a 3-atom Pt cluster on TiN(111), with a full layer of NH in the places of the next N
functional: r2SCAN+rVV10
remark: an idealized termination; this method missed its lab check; reactions weren't searched for, so a lower one may exist
energy of the surface-bond-breaking configuration relative to the lowest-energy intact configuration: -1.65 eV

Co_5 on the α-cristobalite SiO2(101) surface, surface F concentration 4.9 nm⁻²
functional: r2SCAN+rVV10
remark: this method missed its lab check; reactions weren't searched for, so a lower one may exist
energy of the surface-bond-breaking configuration relative to the lowest-energy intact configuration: -0.28 eV